1. cubic Rh$_2$CuSi (space group Fm$\bar{3}$m): TM formation energy per atom -0.6 eV per atom
2. rhombohedral BaSrZnGa (space group R3m): r²SCAN+D3(BJ) (remark: doubtful: it includes the strain energy of another functional's geometry) formation energy per atom -0.3 eV per atom
3. Pb3SnS4 (space group R-3m): PBEsol formation energy per atom -0.5 eV per atom
4. cubic MgPd$_2$Sn (space group Fm$\bar{3}$m): PBEsol formation energy per atom -0.7 eV per atom
5. orthorhombic SbGaO$_3$ (space group Pcca): r2SCAN formation energy per atom -1.7 eV per atom
6. orthorhombic AlGa$_3$P$_2$AsSb (space group Pmm2): SCAN formation energy per atom -0.4 eV per atom
7. tetragonal HfNi$_2$Si$_2$ (space group I4/mmm): HSE06 formation energy per atom -0.8 eV per atom
8. orthorhombic BaAgZnAl$_2$ (space group Imm2): AM05 formation energy per atom -0.2 eV per atom